DFT results

SnPbO2 (space group Pbcm), 2 + 2 superlattice; r²SCAN+rVV10; average distance d_avg from Sn to the 4 nearest atoms: 2.271 angstrom